Task: estimate the r2SCAN meta-GGA result for the (010) Zn2SnSiN4 surface (Pmn21, no. 31).
Answer: ionization potential (IP) 5.4 eV

Task: estimate the DFT (PBEsol) result for the (100) La4Bi3Te surface (I4/mmm, no. 139).
Answer: workfunction 3.4 eV